First-principles data

AlN(10-10) + 8.6 H/nm² (adsorbed on the bare surface) (periodic surface cell, 0.93 nm² in area) was studied in r2SCAN+rVV10 (remark: from a provisional projection), where its ⟨ICOHP⟩ of intact Al–N back bonds, before modification, surface Al sites taking up 1 added H equals -6.41 eV and its mean ICOHP of the intact Al–N back bonds after modification, for surface Al bonded to 1 added H equals -5.18 eV.
rearranged NH2/NH-terminated amorphous Si3N4 after adsorption of 1.7 HCl/nm² (periodic surface cell, 1.16 nm² in area) was studied in r2SCAN+rVV10 (remark: a rebuilt layer, which a real surface needn't reach; from a provisional projection; one patch of a glass that a learned potential made), where its ⟨ICOHP⟩ of intact Si–N back bonds, before modification, surface Si sites taking up 1 added Cl equals -8.21 eV and its mean ICOHP of the intact Si–N back bonds after modification, for surface Si bonded to 1 added Cl equals -8.34 eV.
HF-modified GaN(0001) (1.9 HF adsorbed per nm², top Ga initially 75% OH-capped and 25% H2O-capped) (periodic surface cell, 1.05 nm² in area) was studied in r2SCAN+rVV10 (remark: from a provisional projection; the polar slab has an unscreened field; the starting surface has a lower form), where its ⟨ICOHP⟩ of intact Ga–N back bonds, before modification, surface Ga sites taking up 1 added F equals -5.60 eV and its mean ICOHP of the intact Ga–N back bonds after modification, for surface Ga bonded to 1 added F equals -5.80 eV.